Simulation summary

GaAlP2 [P-4m2], -0.8% biaxial strain in the (110) plane
functional: PET-OMat-S (machine-learned potential)
E_strain: 1.119 meV/atom
mean in-plane stress (negative in compression): -1.069 GPa

Br2ClTl3 [Immm]
functional: HSE06
calculated energy gap: 2.94 eV

Ag4Cl3Br [I-42m], +0.75% uniaxial strain along [001]
functional: r²SCAN
mean atomic volume: 27.7 A^3/atom

Ag2GeHgSSe3 [Cm]
functional: HSE06
mean atomic volume: 25.9 A^3/atom